DFT results

Crystal  Symmetry  System  Theory  Remark  γ_surf [J/m2]
GaAlNAs(11-20) surface  #156  slab thickness = 5.3 Å  DFT-PBEsol  -  0.47
NiAs-type VP(11-20) surface  -  slab thickness = 11.0 Å  DFT-PBE  -  1.93
C14 Laves phase TaCo₂(10-10) surface  -  slab thickness = 4.1 Å  DFT-r2SCAN  -  3.02
V₂ZnAl(110) surface  #123  slab thickness = 9.1 Å  PW91  doubtful: it includes the strain energy of another functional's geometry  1.78